{"compound": "fluorinated monoclinic HfO2(-111) surface (18.3 F/nm²)", "system": "O atom (bonded to 2 H, and to Hf of the surface; donating an H bond to F) of intact adsorbed H2O, adsorbate coverage of 0.76 per nm²", "method": "PBEsol ΔSCF on r2SCAN+rVV10 geometries", "remark": "its lab check passed, but had no case like this; the surface is metastable, as it has a lower form; a bond of the surface opens", "O 1s binding energy (referenced to the vacuum level of the adsorbate-free surface, calibrated to one measured line) [eV]": 540.71, "O 1s binding energy shift relative to the substrate peak [eV]": 2.88}